Crystal	Space group	System	Functional	Remark	Result
BAs (F-43m) with Ge on 1.56% of the B sites (5.7×10²⁰ cm⁻³)	-	periodic array of neutral dopants, at the undoped r2SCAN lattice, no spin-orbit coupling	r2SCAN	not checked against measurements	Fermi level above the conduction band edge (undoped host with as many electrons in rigid bands) 0.199 eV; density of states at the Fermi level (undoped host with as many electrons in rigid bands) 4.6e+21 per eV per cm³
glassy Ga₂O₃	-	O atom (bonded to 3 Ga; 2.64 Å from the defect) at an O vacancy (charge +2; the missing O was bonded to 3 Ga; nearest metals Ga at 1.6 Å, Ga at 2.5 Å, Ga at 2.7 Å, Ga at 3.2 Å and Ga at 3.3 Å)	HSE06 on r2SCAN geometries	such values missed their lab check; a learned potential made the glass	quadrupole coupling C_Q of ¹⁷O 6.75 MHz
amorphous mixed oxide of indium, gallium and zinc in the atomic proportions 2:1:3	-	Zn atom (bonded to 4 O; 3.41 Å from the defect) at an O vacancy (charge +2; the missing O was bonded to 3 In and 1 Zn; nearest metals In at 2.1 Å, In at 2.4 Å, In at 2.7 Å, Zn at 2.8 Å and Zn at 3.4 Å)	LAK on r2SCAN geometries	such values missed their lab check; a learned potential made the glass; includes a lasting rearrangement of the glass	quadrupole coupling C_Q of ⁶⁷Zn -16.9 MHz
amorphous mixed oxide of indium, gallium and zinc in the atomic proportions 2:1:2	-	nearest metal to an H on metal at an O vacancy holding one H (charge +1)	r2SCAN ΔSCF	not checked against measurements; a learned potential made the glass; some sites include a lasting rearrangement of the glass	scatter (1σ) of the core-level Ga 2p binding-energy shift (over 9 sites where that is Ga) 0.12 eV; scatter (1σ) of the core-level In 3d binding-energy shift (over 4 sites where that is In) 0.19 eV; scatter (1σ) of the core-level Zn 2p binding-energy shift (over 8 sites where that is Zn) 0.25 eV
reaction Zr(N(CH3)2)3(Cp)* + H* → Zr(N(CH3)2)3* + CpH* on Si-terminated ZrSi2(021) (axes c < a < b)	-	-	optB88-vdW//rev-vdW-DF2	the same calculation in rev-vdW-DF2 missed its lab check; a much lower path may exist; only an estimate, as no saddle converged	activation barrier from the separately adsorbed reactants 1.92 eV
IGZO	No. 10	(W(In)–Oᵢ) defect complex, cations ordered, In site, first shell of 6 O with mean distance 2.19 Å, m_tot = 0 μB at q = +1 and 1 μB at q = 0, metastable (not lowest-energy) state at q = +1	HISS	such values missed their lab check	vertical photoionization energy (electron release from charge 0) 2.02 eV; vertical emission energy if radiative (hole capture at charge 0) 2.03 eV
m-zirconium dioxide	-	Ag(Zr) defect, charge -3, atom: Zr with 7 O at 1.93 to 2.33 Å, 3.9 Å from the defect	r2SCAN	-	Bader charge of Zr (ground state) 2.61 e; change in the Bader charge of Zr (from the perfect crystal) -0.05 e
bare cubic TaN(100), distorted	-	C atom (bonded to H, 2 C and Mg; one of 4 alike) of intact adsorbed MgCp2, coverage 0.65 per nm²	r2SCAN+rVV10	the thin slab distorts; the surface is metastable, as it has a lower form; partly dissociated, with a bond stretched by over 18%	bond length C-H 1.08 Å; shortest bond length C-C 1.41 Å; longest bond length C-C 1.42 Å; bond length C-Mg 2.36 Å; height above the adsorbate-free surface's top heavy atom 3.4 Å
rocksalt-structured MgO/ZnO superlattice with (111) interfaces	-	period of 2 + 1 cation planes, relaxed to zero stress	PBEsol	not checked against measurements	energy relative to 0.667 rock-salt MgO + 0.333 wurtzite ZnO 70.9 meV per formula unit
amorphous In-Zn oxide (In:Zn = 5:1)	-	O atom (neighbours In at 2.06 Å (which has 5 O), Zn at 2.10 Å (4 O), Zn at 2.15 Å (5 O), In at 2.29 Å (5 O); 2.8 Å from the defect) at an O vacancy (charge +2; the missing O was bonded to 2 In and 1 Zn; nearest metals Zn at 2.3 Å, In at 2.5 Å, In at 2.9 Å, Zn at 3.2 Å and In at 3.2 Å)	r2SCAN with half a core hole	such values missed their lab check; a learned potential made the glass	shift of the onset of the O K-edge absorption (relative to the same atom without the defect) -0.15 eV; shift of the centroid of the O K-edge absorption (relative to the same atom without the defect) -0.03 eV
(101) surface of α-cristobalite SiO₂ with a single-silanol density of 4.9 nm⁻²	-	C atom (in C2H3Cl2HfO2; bonded to 2 O and C) of the adsorbed product of the step O-HfCl3* + AcOH → O-HfCl2(OAc)* + HCl (earlier: HfCl4 binds at O-H and loses Cl as HCl), surface concentration Γ = 0.61 nm⁻²	HSE06 ΔSCF on r2SCAN+rVV10 geometries	its lab check passed, but had no case like this; the product may have lower forms; less sure, as electrons probably drifted into a level that the hole pulls down	core-level C 1s binding energy (from the vacuum level of the adsorbate-free surface, calibrated to one measured line) 295.29 eV
titanium aluminum carbide (Ti₂AlC)	No. 194	vanadium interstitial defect	PBEsol on r2SCAN geometries	not checked against measurements	solution energy (against bulk V) 2.29 eV
corundum (aluminum oxide)	-	(Mg(Al)–Y(Al)) defect complex, charge +2, spin 3/2, about C1 symmetry, nucleus: O with 2 Al at 1.91 to 1.92 Å, 1 Mg at 2.00 Å, 1 Y at 2.12 Å and 1 O at 2.18 Å, 2.62 Å from the atom with the most spin	r2SCAN on HSE06 geometries	-	quadrupole coupling eQVzz/h of ¹⁷O -4.46 MHz; net spin on the atom (in its Voronoi cell) 0.301 electrons
chlorine-passivated (2×1) reconstruction of the germanium (001) surface, outside the reaction site	-	reaction SbH3(g) → SbH2* + H* (dissociative adsorption) at the two atoms of one dimer (bare Ge and bare Ge), surface supercell of 2.56 nm²	HSE06-D3(BJ)//r2SCAN+rVV10 with a ωB97M-V cluster correction	r2SCAN+rVV10 missed its lab check on barriers	activation barrier (from the adsorbed state) 1.10 eV; transition-state energy (relative to the separated reactants) -0.31 eV; reverse barrier 1.97 eV
reaction Ni(CH2CHCH2)(Cp)* → Ni(CH2CHCH)(Cp)* + H* on Ni/Si-terminated NiSi(111) precovered with 4.3 I per nm²	-	A = 1.16 nm²	optB88-vdW//rev-vdW-DF2	the same calculation in rev-vdW-DF2 missed its lab check on clean surfaces' barriers; the layer rearranges into a higher form than its reference, and a lower one may exist; any barrier to entering the layer is left out	energy of the transition state relative to the gas-phase reactant 0.04 eV
the reaction Ni(EtCp)* → Ni* + (EtCp)* on Al-terminated NiAl(100)	-	-	optB88-vdW//rev-vdW-DF2	this method puts whole depositions too far uphill	reaction energy (each species adsorbed separately) -0.17 eV